First-principles data

threefold-coordinated N with a dangling bond (bonded to three Ga) near Si<sub>3</sub>N<sub>4</sub>/Al<sub>0.25</sub>Ga<sub>0.75</sub>N interfaces on polar Al<sub>0.25</sub>Ga<sub>0.75</sub>N faces, 1.0 Å into the Al0.25Ga0.75N from interface 2, the N face, (000-1), of Al0.25Ga0.75N against Si3N4 by HSE06 (remark: one site in one model; shallow levels aren't counted) -> q(E<sub>F</sub> = E<sub>VBM</sub>), Al<sub>0.25</sub>Ga<sub>0.75</sub>N 0.00 e, q(E<sub>F</sub> = E<sub>CBM</sub>), Al<sub>0.25</sub>Ga<sub>0.75</sub>N -1 e
Ga dangling bond (backed by three N) with added H near the interface of Al2O3 on Al0.25Ga0.75N(0001), 0.8 Å into the Al0.25Ga0.75N from interface 1, the Ga face, (0001), of Al0.25Ga0.75N against Al2O3 by r2SCAN (remark: one site in one model; shallow levels aren't counted; a lower structure may be missing; the passivant doesn't stay bonded at the defect; the defect moves or rebonds away from this site) -> q(E<sub>F</sub> = E<sub>VBM</sub>), Al<sub>0.25</sub>Ga<sub>0.75</sub>N 2 e, q(E<sub>F</sub> = E<sub>CBM</sub>), Al<sub>0.25</sub>Ga<sub>0.75</sub>N 0.00 e
an N dangling bond (backed by two Al and one Ga) near the interface of SiO2 on the polar faces of Al0.25Ga0.75N, 1.0 Å into the Al0.25Ga0.75N from interface 2, the N face, (000-1), of Al0.25Ga0.75N against SiO2 by r2SCAN (remark: one site in one model; shallow levels aren't counted) -> q(E<sub>F</sub> = E<sub>VBM</sub>), Al<sub>0.25</sub>Ga<sub>0.75</sub>N 0.00 e, q(E<sub>F</sub> = E<sub>CBM</sub>), Al<sub>0.25</sub>Ga<sub>0.75</sub>N -1 e